Simulation summary

| Compound | Space group | System | Functional | a-axis lattice thermal conductivity of a single 100 nm grain [W m⁻¹ K⁻¹] | b-axis lattice thermal conductivity of a single 100 nm grain [W m⁻¹ K⁻¹] | Lattice thermal conductivity along the c axis within a single 100 nm grain [W m⁻¹ K⁻¹] |
|---|---|---|---|---|---|---|
| Eu2GeO8Os | C2, No. 5 | 600 K | r²SCAN | 1.9 | 1.4 | 2.0 |
| ScSeS | P-1 | at 300 K | r²SCAN | 2.3 | 2.4 | 1.9 |
| F5NSr4 | Immm, No. 71 | 300 K | r²SCAN | 3.9 | 2.0 | 1.6 |
| BaIrO6Ti | P312, No. 149 | 300 K | r²SCAN | 3.1 | 3.1 | 1.6 |
| β-mercury(II) chromate | - | 300 K | r²SCAN | 1.9 | 1.0 | 1.2 |
| CrN2 | P-6m2 | at 300 K | r²SCAN | 71 | 71 | 84 |
| Au2Cs2Te4Ti | C222, No. 21 | 300 K | r²SCAN+rVV10 | 0.36 | 0.30 | 0.35 |
| antimony telluride iodide | C2/m, No. 12 | 300 K | r²SCAN+rVV10 | 0.35 | 2.0 | 0.44 |
| AsNaO5Ti | P2_1/c, No. 14 | 300 K | r²SCAN | 2.3 | 2.3 | 2.4 |
| InO6V2 | P-1, No. 2 | 600 K | r²SCAN+U | 2.4 | 2.0 | 3.1 |
| CuO7P2Sr | P2_1/c, No. 14 | 600 K | r²SCAN | 1.1 | 1.6 | 1.5 |
| RbCuO | I4/mmm | at 300 K | r²SCAN | 1.5 | 1.5 | 1.6 |
| As2Co2CuO8 | P-1, No. 2 | 600 K | r²SCAN+U | 3.4 | 3.0 | 2.6 |
| MnS14Si2Y6 | P3, No. 143 | 600 K | r²SCAN | 0.94 | 0.94 | 1.0 |
| Ca2O6RhSb | P2_1/c, No. 14 | 600 K | r²SCAN | 2.9 | 3.1 | 2.7 |
| Cu2F6Fe | P2_1/c, No. 14 | 300 K | r²SCAN+U | 2.3 | 1.9 | 3.3 |
| Ag2CuFeO4 | P2/m, No. 10 | 600 K | r²SCAN+U | 6.1 | 6.2 | 7.3 |
| Bi2O6Te | P2_1/c, No. 14 | 300 K | r²SCAN | 3.7 | 1.3 | 1.9 |
| Mg3Mn2O8 | Cmce, No. 64 | 600 K | r²SCAN+U | 3.8 | 3.1 | 3.8 |
| MgGaAlO4 | P4122 | at 600 K | r²SCAN | 10 | 10 | 10 |
| Ca2CoF6 | P2_1/c, No. 14 | 300 K | r²SCAN+U | 2.2 | 2.2 | 1.6 |
| Ge2S2Te | Cc, No. 9 | 300 K | r²SCAN+rVV10 | 0.59 | 0.66 | 0.57 |
| V2O5 | C2/m | at 300 K | r²SCAN+rVV10 | 4.3 | 8.1 | 3.1 |
| FeNiSe4 | P2_1/c, No. 14 | 600 K | r²SCAN | 4.2 | 4.5 | 4.5 |